Calculated properties

* Ga–As bond oxidation in GaCl$_2$(H$_2$O)-AsH$_2$ (GaAs cluster model) by aqueous Br$_2$, extra explicit H2O: 3, etchant: 1 mol/L, reaction type: multistep oxidation: ωB97M-V/SMD//B3LYP-D4 (remark: this method missed its lab check; includes the metal's uptake of water; the metal may hold too few waters) electronic energy of the seventh transition state relative to the separated reactants (Ga-As breaks) -207.7 kJ/mol, electronic energy of the product complex relative to the separated reactants -270.4 kJ/mol
* the aqueous cleavage of the Si-O bond of SiF3-OSi(NH2)3 (a cluster model of silicon oxynitride) by HF2⁻, 3 further explicit waters, etchant at 1 mol/L, associative path: ωB97M-V/SMD//B3LYP-D4 (remark: this method missed its lab check) electronic energy of the seventh transition state relative to the separated reactants (Si-O breaks) -94.9 kJ/mol, electronic energy of the product complex relative to the separated reactants -142.2 kJ/mol
* H$_3$PO$_4$-aided aqueous reaction of water with the SiCN model cluster Si(NH$_2$)$_3$-N(CH$_3$)SiH$_3$ that breaks the Si–N bond, extra explicit waters: 3, etchant: 1 M, mechanism: associative: ωB97M-V/SMD//B3LYP-D4 (remark: this method missed its lab check) electronic energy of the seventh transition state relative to the separated reactants (H transfer) -129.1 kJ/mol, electronic energy of the seventh intermediate relative to the separated reactants (adduct) -142.1 kJ/mol, electronic energy of the eighth transition state relative to the separated reactants (H transfer) -117.6 kJ/mol, electronic energy of the eighth intermediate relative to the separated reactants (adduct) -130.4 kJ/mol, electronic energy of the product complex relative to the separated reactants -173.4 kJ/mol